- tetragonal GeSi3 [#115], Nb-for-Si substitution, ordered alloy, Wyckoff position 2g with 2 Si and 2 Ge neighbors at an average distance of 2.38 Å: HSE06 off-centre displacement of the Nb atom at charge 0 0.01 Å